Calculated properties

Task: estimate the r2SCAN, with independent particles result for CoPtO2 (R-3m).
Answer: 193 nm k value of the film 1.52, film refractive index at 193 nm 1.81 and thickness needed to block 193 nm light to OD 3 70 nm

Task: estimate the r2SCAN's bands fitted to HSE06's (with spin-orbit coupling) result for half-Heusler ScPdBi (temperature: 300, bands: hse06, carriers: holes, doping: 19).
Answer: SOC-included HSE06 gap of the input bands 0.24 eV

Task: estimate the DFT-r2SCAN result for NiBe3 (Fm-3m).
Answer: net magnetic moment μ 0.00 Bohr magnetons per atom

Task: estimate the vdW-DF-cx result for LuSe2 (Immm).
Answer: ΔHf -1.51 eV atom⁻¹